Calculated properties

| compound | symmetry | case | functional | remark | result |
|---|---|---|---|---|---|
| fluorite-type SrCl₂ | - | +1% (001) biaxial strain | LAK | - | elastic strain energy 1.163 meV per atom; average in-plane stress (tensile positive) 0.847 GPa |
| half-Heusler LiZnP | - | -2.25% uniaxial deformation along [111] | r2SCAN+rVV10 | - | elastic strain energy 3.646 meV per atom; uniaxial stress (tension positive) -3.400 GPa |
| fcc Au | - | +1% (001) biaxial strain | GGA-PBE | doubtful | elastic strain energy -0.480 meV per atom |
| gamma-TiAl | - | +1.5% (001) biaxial strain | EAM (force field) | - | elastic strain energy 3.983 meV per atom; average in-plane stress (tensile positive) 2.449 GPa |
| Nb | Im3̄m | -3% uniaxial deformation along [110] | GGA-PBEsol | doubtful | elastic strain energy 3.457 meV per atom |
| Ge₅Si | P3m1 | +1.5% (112̄0) biaxial strain | GGA-PBEsol | - | elastic strain energy 5.097 meV per atom; average in-plane stress (tensile positive) 2.360 GPa |
| rhombohedral Al₄C₃ | R3̄m | +0.8% uniaxial deformation along [0001] | r²SCAN | - | elastic strain energy 0.846 meV per atom; uniaxial stress (tension positive) 2.981 GPa |
| α-GeTe | - | -2% (0001) biaxial strain | MACE-MPA-0 (machine-learned potential) | - | elastic strain energy 4.713 meV per atom; average in-plane stress (tensile positive) -1.291 GPa |